Calculations on InGaN2 (R3m) with MACE-MPA-0 (machine-learned potential) (remark: without LO-TO splitting) yield a maximum zone-center phonon frequency (no LO-TO splitting) of 636 cm-1.